DFT results

PBEsol at r2SCAN's lattice run on monoclinic HfO2, O_i–Ti_Hf pair, charge +1, C1 symmetry finished: d(O–O) at the defect = 1.389 Å
r2SCAN run on La_Hf in a stack of (010)-oriented m-HfO2 between (110)-oriented Mo electrodes, 8.0 Å from the electrode's outer plane at interface 1, in the monoclinic HfO2, at a site bonded to 7 O, 9.4×10¹³ per cm² (remark: one site in one model) finished: defect charge state q at the Fermi level of the electrode = -1 e, defect-induced gain in Bader electrons of the electrode = -0.23, lanthanum Bader charge = 2.14 e, shortest bond distance from the La atom, to a neighboring O = 2.230 Å